## OH-modified Si(111) with one Si–OH bond at every surface Si atom, band of the Mo-Cl stretch of Cl bonded to Mo (mixed with the torsion of OH bonded to Si; skeletal bend at Mo bonded to Cl and three O; one mode per cell) at the reacting site after the step O-H* + MoO2Cl2 → O-MoO2Cl* + HCl, 1.2 nm² cell
r2SCAN+rVV10 results
remark: an idealized termination; the product may have lower forms
mean length of the bonds involved in the stretch: 2.252 Å
Cartesian interatomic force constant along the bond: 16.9 eV/Å²
proportion of the band due to the named motion: 44 %

## the reaction CH3CHCH2NCH3* → CH3CHCHNCH3* + H* on Al/Cu-terminated θ-CuAl2(101)
harmonic transition-state theory on r2SCAN+rVV10//rev-vdW-DF2 results
remark: the same calculation in rev-vdW-DF2 missed its lab check on barriers; the surface itself rearranges
decadic logarithm of the forward rate coefficient in s⁻¹ at 200 °C: 1.8
decadic logarithm of the forward rate coefficient in s⁻¹ at 300 °C: 3.9
decadic logarithm of the forward rate coefficient in s⁻¹ at 400 °C: 5.4

## shorted capacitor of wurtzite AlN (0001) on Pt(111) and under Ti-ended TiN(111), 8 cation planes thick, fcc Pt and rock-salt TiN strained to fit the film, abrupt single-domain model, polarized toward the top interface, at the interface that the polarization points away from
r2SCAN+rVV10 results
remark: not checked against measurements; an electrode reconstructed
number of contacts per unit area between film N and electrode Pt atoms: 12.0 per nm²
shortest contact distance between film N and electrode Pt atoms: 2.17 Å
average N(film)–Pt(electrode) contact distance: 2.17 Å
number of contacts per unit area between film Al and electrode Pt atoms: 28.0 per nm²
shortest contact distance between film Al and electrode Pt atoms: 2.76 Å
average Al(film)–Pt(electrode) contact distance: 3.00 Å

## gas-phase formation of Ti(NH<sub>2</sub>)<sub>2</sub>Br<sub>2</sub> and HBr from Ti(NH<sub>2</sub>)Br<sub>3</sub> and NH<sub>3</sub> by protonolysis
ωB97X-D3(BJ) results
entropy of activation at 298 K with respect to the free reactants (singlet channel, 1 bar standard state): -161.3 J/(mol K)
ΔZPE‡ (singlet, relative to separated reactants): -7.3 kJ/mol

## clean C54-TiSi<sub>2</sub>(001) slab, surface Ti atom (bonded to 8 Si, and to Cl and Mo of the adsorbate; level with the adsorbate-free surface's top heavy atom) beside intact adsorbed MoOCl4, coverage 0.64 per nm²
PBEsol ΔSCF on r2SCAN+rVV10 geometries results
remark: its lab check passed, but had no case like this; the thin slab distorts; the surface is metastable, as it has a lower form; partly dissociated, with a bond stretched by over 18%; at best metastable, as a reacted form is lower
Ti 2p3/2 binding energy shift relative to the substrate peak: 0.64 eV

## amorphous indium-gallium oxide (1:1 In:Ga), O atom (bonded to 2 In and 1 Ga; 3.57 Å from the defect) at an O vacancy (charge +2; the missing O was bonded to 3 In and 1 Ga; nearest metals In at 2.0 Å, In at 2.1 Å, Ga at 2.3 Å, In at 2.5 Å and Ga at 3.3 Å)
r²SCAN results
remark: not checked against measurements; a learned potential made the glass; without the cell's charged background, about 0.2 eV higher per unit of positive charge; with the core hole its sign may differ
O 1s XPS binding energy shift (initial-state approximation) referenced to the mean of all O sites in the defect-free film: -0.31 eV
initial-state O 1s core-level shift (CLS) from the same atom's binding energy in the pristine structure: -0.01 eV

## amorphous indium-gallium oxide (1:5 In:Ga), O atom (bonded to 1 In and 2 Ga; 3.26 Å from the defect) at interstitial H (charge -1; as a hydroxyl; nearest metals Ga at 2.6 Å, In at 2.7 Å, Ga at 2.8 Å, Ga at 2.9 Å and Ga at 3.2 Å)
r²SCAN results
remark: not checked against measurements; a learned potential made the glass; metals trap two of the electrons, and in HSE06 such forms are almost never as stable as charge +1; includes a lasting rearrangement of the glass; without the cell's charged background, about 0.2 eV higher per unit of positive charge; with the core hole its sign may differ
O 1s XPS binding energy shift (initial-state approximation) referenced to the mean of all O sites in the defect-free film: -0.71 eV
initial-state O 1s core-level shift (CLS) from the same atom's binding energy in the pristine structure: -0.05 eV

## α-cristobalite SiO<sub>2</sub>(101) surface with 4.9 single silanol groups/nm², reaction La-O-H* + GaMe3 → La-O-GaMe2* + CH4 (next cycle's ligand exchange; following O-H* + LaCp3 → O-La(C5H5)2* + CpH and then O-La(C5H5)2* + H2O → O-La(C5H5)(OH)* + CpH and then O-La(C5H5)(OH)* + H2O → O-La(OH)2* + CpH; the grafted La is bonded to two O and two OH of the surface), 1.63 nm² cell
transition-state theory on RPBE//r2SCAN+rVV10 results
remark: r2SCAN+rVV10 missed its lab check on barriers; the starting surface has a lower form
log10(k<sub>f</sub>/s⁻¹) at 400 °C starting from the adsorbed pre-reaction complex: 5.6

## bilayer of GaSe-type GaInS2 (S-Ga-In-S from the bottom) on GaSe-type GaInS2 (S-In-Ga-S from the bottom) sliding from AbbA BccB to AbbA CaaC stacking, sites lettered from the bottom, anions in capitals
r2SCAN+rVV10 results
remark: not checked against measurements
sliding energy barrier per unit area: 1.430 meV/Å²
monolayer C<sub>11</sub>^2D: 77.9 N/m
monolayer C<sub>12</sub>^2D: 22.3 N/m

## beta-Si<sub>3</sub>N<sub>4</sub> (10-10) (clean surface), surface Si atom (bonded to 3 N, and to S of the adsorbate; 0.2 Å above the adsorbate-free surface's top heavy atom) beside intact adsorbed H2S, coverage 0.76 per nm²
r2SCAN on r2SCAN+rVV10 geometries results
initial-state Bader charge of Si (no core hole): 3.00 e
Bader charge on Si in the core-hole state, including the charge of the hole: 2.81 e

## a 6-atom In cluster on monolayer MoTe2, lowest heaped or upright form
r2SCAN+rVV10 results
minimum In-In interatomic distance in the cluster: 2.88 Å
minimum distance to surface Te atoms: 3.34 Å
sum of the Bader charges of the cluster atoms: 0.39 e
Hirshfeld net spin population N↑ − N↓ of the cluster: 0.0 μ_B
cluster adhesion energy referenced to the unrelaxed gas-phase cluster in its supported shape (positive means bound): 1.59 eV

## Pd<sub>2</sub>Si (dipalladium silicide) (P-62m), niobium diffusion by exchange with a vacancy, on Pd's site, paired with a vacancy of Pd
r²SCAN results
Bader charge of Nb in the lowest-energy configuration: 1.23 e
local magnetic moment on Nb in the most stable configuration: 0 μ_B
relaxation volume Ω<sub>rel</sub> of the lowest-energy state: -2.7 Å³
nearest niobium-silicon separation in the lowest-energy state: 2.62 Å
nearest niobium-palladium separation in the lowest-energy state: 2.78 Å

## SiH<sub>3</sub>SiHSiH<sub>3</sub> adsorbed on an IrSi(011) slab (axes b < a < c), Si-terminated and precovered with 7.6 Si per nm², 1.57 nm² cell
optB88-vdW//rev-vdW-DF2 results
remark: the same calculation in rev-vdW-DF2 missed its lab check on clean surfaces; an adsorbate has partly split; an adsorbed state may be short-lived
adsorption energy relative to that on the clean surface (positive = destabilized): 0.87 eV

## hydroxylated monoclinic-phase HfO<sub>2</sub>(001) at 7.6 bridging OH per nm², reaction O-H* + SiH3(NiPr2) → O-SiH3* + HNiPr2 (first ligand exchange), 1.06 nm² cell
HSE06-D3(BJ)//r2SCAN+rVV10 results
remark: not checked against measurements
reactant adsorption energy (negative if bound): -1.26 eV
E(separated products) − E(separated reactants) at the best site found: -0.98 eV

## Cl-covered Ru(10-10) at a coverage of 1.1 Cl atoms/nm², starting from the clean surface, reaction 1/2 Cl2(g) → Cl(surface), 0.92 nm² cell
RPBE//r2SCAN+rVV10 results
remark: r2SCAN+rVV10 missed its lab check; its electronic state is in doubt; r2SCAN+rVV10's magnetism here may be an artefact
avg. reaction energy, zero to current coverage: -2.22 eV

## the aqueous equilibrium [Al(C2H4NO2)(H2O)4]²⁺ + C2H4NO2⁻ ⇌ [Al(C2H4NO2)2(H2O)2]⁺ + 2 H2O, ligand, in any protonation state: glycinate
PBE0-D3(BJ)/SMD//B3LYP-D4 with 12 explicit outer waters results
remark: the same calculation in ωB97M-V/SMD missed its lab check; the method's mean absolute error on like measurements is 3.3 log units
log K for binding at 25 °C: 7.8

## pristine Cu(111), C atom (bonded to 3 H and C; one of 3 alike) of intact adsorbed tBuCOOH, coverage 1.14 per nm²
r2SCAN ΔSCF on r2SCAN+rVV10 geometries results
remark: not checked against measurements
initial-state part of the C 1s shift (relative to C bonded to 3 H and C in gaseous tBuCOOH, a mean over 3 such atoms, after adding the adsorbate-free surface's work function): 0.97 eV

## interstitial Cl just below the surface of Mo/Si-terminated tetragonal MoSi<sub>2</sub>(110), 1.9 Cl atoms/nm², most stable site 2.15 to 4.3 Å deep
rev-vdW-DF2 results
remark: metastable, as a structure with a displaced host atom lies over 1 eV lower
largest host-lattice atomic displacement u<sub>max</sub>: 1.06 Å
host strain energy E<sub>strain</sub>: 5.67 eV

## Ti<sub>5</sub>Si<sub>3</sub> (pentatitanium trisilicide) (P6<sub>3</sub>/mcm), beryllium substitutional on titanium, the lowest of the inequivalent sites, rich limits set by the pure elements or spontaneous vacancies, ignoring other compounds
optB86b-vdW on r2SCAN geometries results
remark: not checked against measurements
heat of solution of bulk beryllium at the Ti-rich limit: 1.74 eV
heat of solution of bulk beryllium at the Si-rich limit: 0.50 eV

## 3C-carborundum, cobalt substitutional on silicon, neutral, 1 unpaired electron, 1e20 defects/cm³
PBEsol (partly with r2SCAN force constants) + T-matrix and Boltzmann transport results
remark: the same calculation in r2SCAN missed its lab check; leaves out scattering by the defect's spin or reorientation; rough, as its spin state depends on the k-points; rough, as an atom is too loosely held to be harmonic
lattice thermal conductivity suppression (1 − κ<sub>L</sub>/κ<sub>L</sub>,0) at 300 K: 82 %
defect-induced thermal resistivity at 300 K: 9.3 m K/kW

## vacancy-compensated Sc-doped Pca2₁ HfO<sub>2</sub>, Sc on 6.25% of cation sites and vacancies on 1.56% of O sites, (001) film at +3% biaxial strain, one quasi-random Hf30Sc2O63 cell, uniform polarization reversal with oxygen crossing the cation planes, through Pbcm
GGA-PBEsol results
remark: the same calculation in r2SCAN+rVV10 missed its lab check; real films switch at far lower fields
intrinsic switching field from the maximum slope of the energy path, forward: 17.2 MV/cm
ideal coercive field from the steepest point of the switching energy profile, backward: 17.0 MV/cm

## first intermediate in the aqueous cleavage of the Si-O bond of Si(OH)2F-OH by HF2⁻ with NH4⁺, 3 further explicit waters, etchant at 1 mol/L, its parts already together, associative path; at this point: adduct
ωB97M-V/SMD//B3LYP-D4 results
Wiberg bond index (WBI) for the Si-O bond to the departing group: 0.66
partial charge on the central Si from IAO population analysis: 1.96 e
IAO atomic charge on the departing O atom: -0.88 e

## NbP (niobium monophosphide) (I4<sub>1</sub>md), freestanding 0.66 nm (112) film, 6 atomic layers, unlike faces with the top one Nb-terminated, with 3.4 O atoms/nm² adsorbed in an ordered layer on the top face, 300 K, current along [11-1]
r²SCAN results
remark: not checked against measurements
ballistic conductance per unit width: 1.92 G₀/nm
area-normalized ballistic conductance: 0.227 ×10¹⁵ S/m²
ballistic conductance per area normalized to the bulk value: 6.42
fraction of bulk conductivity at the same constant scattering time: 3.41

## amorphous In-Zn oxide (In:Zn = 5:1), Zn atom (bonded to 4 O; 3.72 Å from the defect) at an O vacancy holding one H (charge +1; as H on metal; the missing O was bonded to 3 In; nearest metals In at 1.9 Å, In at 2.0 Å, In at 2.1 Å, In at 3.6 Å and In at 3.7 Å)
r²SCAN results
remark: such values missed their lab check; a learned potential made the glass
⁶⁷Zn quadrupole coupling constant (C_Q): 18.4 MHz
quadrupolar asymmetry: 0.88

## substitutional H on an O site in amorphous gallium zinc oxide (Ga/Zn = 2/1), mean over 13 sites with 2 Ga + 1 Zn around the site
HSE results
remark: a learned potential made the glass; not checked against measurements
min. single-hop energy barrier for hydroxyl formation from H bound to metal, charge state +1: 1.34 eV

## ZnSe (zinc monoselenide) (F-43m), substitutional In on the Zn site at the Se-core 30° Shockley partial, Burgers vector 1/6⟨112⟩, line along ⟨110⟩, glide plane (111), lowest core structure found, one defect per 16.0 Å of line
r²SCAN results
In nearest-neighbour distance at the dislocation core (q = +1): 2.54 Å
Löwdin atomic charge of In at the dislocation core (defect charge state +1): 0.41 e
distance of the lowest-energy site from the dislocation core centre, charge state +1: 0.5 Å
excess Voronoi cell volume in the defect-free core at its preferred segregation site (charge state +1): -2.2 %

## supported Sb_2 cluster on bare GaAs(110), lowest form found, unreacted with the surface
GGA-PBEsol results
remark: the same calculation in r2SCAN+rVV10 missed its lab check
average adatom–adatom binding energy per atom of the cluster, isolated-adatom reference (positive = attractive): 0.43 eV
adatom detachment energy (one atom, final state an isolated adatom): 0.87 eV
cohesive energy per atom of the adsorbed cluster, including its bonding to the surface, vs. free atoms (positive = bound): 2.66 eV

## SiHCl<sub>2</sub>_ad on the NiSi(111) facet terminated by both Ni and Si and already bearing PF<sub>3</sub> at a surface density of 2.6 nm⁻², 1.16 nm² cell
rev-vdW-DF2 results
Bader net charge Q<sub>ads</sub>: -0.14 e
Δφ on adsorption: 0.03 eV
largest harmonic frequency of the adsorbed species: 2185 cm^-1

## a single Zn adatom on bare TiC(100)
rev-vdW-DF2 results
remark: the same calculation in r2SCAN+rVV10 missed its lab check on barriers
activation energy for adatom hopping along the easiest direction: 0.089 eV

## anatase (titanium(IV) oxide), magnesium substitutional on titanium, net spin 2 μB at charge +2 and 1 μB at charge +1
HISS results
remark: the same atoms are lower as another defect; from an extrapolated curve; such barriers missed their lab check, and real ones can be far lower
E<sub>b</sub> (Marcus), electron capture, q = +2: 0.49 eV

## decomposition of Al(CH<sub>3</sub>)<sub>2</sub>Cl* to Al(CH<sub>3</sub>)<sub>2</sub>* + Cl* over aluminum-terminated Al<sub>3</sub>Ta(110) with preadsorbed carbon (8.6 atoms/nm²), 1.4 nm² cell
harmonic transition-state theory on optB88-vdW//rev-vdW-DF2 results
remark: the same calculation in rev-vdW-DF2 missed its lab check on clean surfaces' barriers; the layer has a lower arrangement that the search missed; the surface itself rearranges; may include a further rebuilding of the surface; further bonds break past the saddle
common logarithm of the reaction probability per surface collision from the gas phase at 300 °C, layer blocking not included: 0.0

## Al4Sb3As (P-43m), O on Sb's site, an ordered alloy, with the pure elements as reservoirs
HSE results
remark: not checked against measurements
formation energy for E<sub>F</sub> in the middle of the band gap: -1.59 eV
equilibrium charge state for a mid-gap Fermi level: -1 e
formation energy (charge +1, Fermi level at VBM): -2.08 eV
formation energy (charge -1, Fermi level at VBM): -0.88 eV